DFT results

We ran DFT (r2SCAN) on Ta2S3 (space group P21/m) and found that its enthalpy of formation is -1.15 eV/atom.